Simulation summary

Diethylzinc adsorbed on a full inhibitor layer of (dimethylamino)trimethylsilane (bound by SiMe3(NMe2) + H* → SiC3H9* + C2H7N; 2.5 per nm²), less one molecule per cell, on amorphous HfO2 with 6.7×10¹⁴ OH/cm² (1.19 nm² cell) was studied in transition-state theory on HSE06-D3(BJ)//r2SCAN+rVV10 (remark: not checked against measurements; one patch of a glass that a learned potential made; with estimated vibrations), where its Arrhenius activation energy E_a,des for desorption of the intact molecule, T = 250 °C equals 1.13 eV, its log10 of the rate coefficient for molecular desorption in s⁻¹ at 150 °C equals 4.6, its log10 of the rate coefficient for molecular desorption in s⁻¹ at 250 °C equals 7.2 and its log10 of the rate coefficient for molecular desorption in s⁻¹ at 350 °C equals 8.9. Bis(ethylcyclopentadienyl)ruthenium adsorbed on a full inhibitor layer of ethanethiol (bound by EtSH → C2H5S* + ½ H2; 5.0 per nm²), less one molecule per cell, on bare (100) face of TiN (1.78 nm² cell) was studied in transition-state theory on optB88-vdW//r2SCAN+rVV10 (remark: not checked against measurements; with estimated vibrations), where its Arrhenius activation energy E_a,des for desorption of the intact molecule, T = 250 °C equals 1.05 eV, its log10 of the rate coefficient for molecular desorption in s⁻¹ at 150 °C equals 5.7, its log10 of the rate coefficient for molecular desorption in s⁻¹ at 250 °C equals 8.1 and its log10 of the rate coefficient for molecular desorption in s⁻¹ at 350 °C equals 9.7. Bis(cyclopentadienyl)ruthenium adsorbed on Cl-terminated α-cristobalite SiO2(101) (4.9 Cl/nm²) (1.63 nm² cell) was studied in transition-state theory on ωB97M-V//r2SCAN+rVV10 (remark: not checked against measurements), where its Arrhenius activation energy E_a,des for desorption of the intact molecule, T = 250 °C equals 0.46 eV, its log10 of the rate coefficient for molecular desorption in s⁻¹ at 150 °C equals 10.7, its log10 of the rate coefficient for molecular desorption in s⁻¹ at 250 °C equals 11.8, its log10 of the rate coefficient for molecular desorption in s⁻¹ at 350 °C equals 12.5 and its log10 of the rate coefficient for molecular desorption in s⁻¹ at 450 °C equals 13.0. HfCl4 adsorbed on a full inhibitor layer of p-toluidine (bound by toluidine → C7H8N* + ½ H2; 1.9 per nm²) on bare Ru(0001) slab (1.57 nm² cell) was studied in transition-state theory on r2SCAN+rVV10 (remark: not checked against measurements; with estimated vibrations), where its Arrhenius activation energy E_a,des for desorption of the intact molecule, T = 250 °C equals 1.07 eV, its log10 of the prefactor of molecular desorption in s⁻¹ at 250 °C equals 17.6, its log10 of the rate coefficient for molecular desorption in s⁻¹ at 150 °C equals 4.8, its log10 of the rate coefficient for molecular desorption in s⁻¹ at 250 °C equals 7.3 and its log10 of the rate coefficient for molecular desorption in s⁻¹ at 350 °C equals 8.9.